| Crystal | Symmetry | Case | Functional | Result |
|---|---|---|---|---|
| trigonal CdPb5Se6 | #164 | at 2 GPa | PBEsol | calculated lowest direct bandgap 0.167 eV |
| cubic Mg6W | #225 | - | LDA | bulk modulus K 61 GPa |
| LiNi2As2 | I4/mmm | - | r2SCAN | formation energy per atom -0.4 eV/atom |
| GaAl2B2Sb5 | R3m | R3m order with 40% unlike pairs | PET-OMAD-S (machine-learned potential) | energy relative to the R3m ordering with 20% unlike pairs 4.047 meV atom⁻¹ |
| hexagonal CdMgSe2 | #187 | - | HSE06@PBE | calculated band gap E_g 1.0 eV |
| monoclinic KH2PO3Se | #8 | - | PET-OMAD-S (machine-learned potential) | cell volume per atom 15 A^3/atom |
| trigonal Cu2CaSe2 | #164 | - | r2SCAN | formation energy per atom -1.0 eV/atom |
| monoclinic Al2Ni | #12 | - | r2SCAN | cell volume per atom 13 A^3/atom |